Computed values

Formula & Symmetry & Case & Theory & Result \\
\hline
ordered Mg0.5Zn0.5Se0.5S0.5 & R3m & neutral Mg-site vacancy, Mg-rich & r2SCAN & formation enthalpy 6.01 eV \\
silicon & - & substitutional Bi atom next to a lattice vacancy & HSE06 & complex binding energy (positive means attraction) for Fermi energy at the valence band edge 1.14 eV; complex binding energy (positive means attraction) for Fermi energy at mid-gap 1.76 eV; complex binding energy (positive means attraction) for neutral pair from neutral constituents 2.29 eV \\